Simulation summary

crystal  space group  system  theory  result
yttrium pentaphosphide  P2_1/m  -  HSE06 + SOC  intrinsic electrical conductivity in the most conductive direction divided by the relaxation time at 300 K 2.4e-06 ×10¹⁸ per Ω m s; undoped electrical conductivity over relaxation time along the second principal axis at 300 K 1.7e-06 ×10¹⁸ per Ω m s
SrPt2GeSi  P4/nmm  -  DFT (r2SCAN)  Ge quadrupolar coupling magnitude 2.91 MHz; highest NQR transition frequency for Ge 0.485 MHz
Fe2ZnGa  P4/mmm  -  r²SCAN + SOC  orbital moment per Fe atom (M ∥ c) 0.051 Bohr magnetons; local orbital moment on Fe for spin quantisation along the a axis 0.056 Bohr magnetons
TaRhIrAl  I-4m2  -  DFT (r2SCAN)  main component V_zz of the EFG tensor at Ta -3.97 ×10²¹ V/m²; Ta quadrupolar coupling magnitude 304 MHz; highest NQR transition frequency for Ta 65.2 MHz
Ti2NbCo3  Imma  -  r²SCAN + SOC  MAE per unit volume 0.0056 MJ/m³
CsRbBiF6  P-31c  -  DFT (r2SCAN)  energy above the convex hull 74 meV atom⁻¹; cohesive energy 3.60 eV per atom; ρ_calc 4.08 g/cm^3; formation energy E_f calculated with spin–orbit coupling (SOC) -2.540 eV per atom
Nb5Cr4Mn  P4/mmm  -  DFT (r2SCAN)  Curie temperature T_C 405 K; spin-wave bandwidth 606 meV
α-bismuth triborate  C2  at 300 K  DFT (r2SCAN)  third-order anharmonic force in classically sampled thermal configurations as a percent of the harmonic force 12; percentage share of four-phonon interactions in the scattering of heat-conducting phonons 7; Wigner coherence term as a percentage of total κ_L 4
CuMnS2  R3m  -  r²SCAN + SOC  MAE per unit volume 0.098 MJ/m³; magnetocrystalline anisotropy (MCA) 0.046 meV per magnetic atom
Ti4CrCo3  P4/mmm  -  r²SCAN + SOC  orbital moment per Cr atom (M ∥ c) -0.011 Bohr magnetons; local orbital moment on Cr for spin quantisation along the a axis -0.008 Bohr magnetons
Ga2GeTe  I-42d  tellurium antisite on the gallium site  hybrid DFT (HSE06)  E(0/+) - E_VBM 0.24 eV; E_CBM - E(0/+) 0.89 eV; E(-/0) - E_VBM 0.55 eV; E_CBM - E(-/0) 0.58 eV
V3O7  P21  -  r²SCAN+U  effective valence band density of states (300 K) 2.5e+20 cm^-3; VB1–VB2 splitting in the spin channel of the VBM 0.30 eV; energy separation between the spin-up and spin-down valence-band maxima 1.36 eV